Simulation summary

According to SCAN, the (11-20) surface of rhombohedral ordered In0.5Al0.5Sb (space group R3m) (9.1 Å film) (remark: doubtful: it includes the strain energy of another functional's geometry) has a surface energy of 0.53 J/m2. At the DFT-r2SCAN level, a neutral missing titanium atom (VTi) (next to 6 N) in trigonal Ti3CN2 (space group P-3m1) (24-atom cell) shows a density of states within about 0.4 eV of the Fermi level of 0.233 states/eV per atom. At the PBE+D3(BJ) level, trigonal ordered In0.75Ga0.25Se (space group P3m1) shows an electron effective mass of 0.08 m_e. According to LDA (VWN), the (100) surface of orthorhombic TiMo (space group Cmmm) (9.5 Å film) (remark: doubtful: it includes the strain energy of another functional's geometry) has a surface energy of 2.86 J/m2. According to DFT-PBEsol, the (010) surface of monoclinic ordered PtGe0.5Si0.5 (space group P2_1/m) (3.6 Å film) has a density of states within about 0.2 eV of the Fermi level of 0.632 states/eV per atom. When MgO (Fm-3m) is measured, the ionisation energy is 6.7 eV (MIES). At the PBE+D4 level, the (001) surface of MgO (space group Fm-3m) (12.8 Å film) shows an ionization potential of 5.18 eV. At the DFT-r2SCAN level, the (100) surface of tetragonal BaPtSi3 (space group I4mm) (8.8 Å film) (remark: doubtful) shows a density of states within about 0.2 eV of the Fermi level of 0.362 states/eV per atom. At the DFT-PBEsol level, cubic V4Fe4Bi3Sb (space group P-43m) (remark: doubtful: the gap is so narrow that the bands may be inverted) shows a hole mass (harmonic mean over directions) of 1.026 m_e.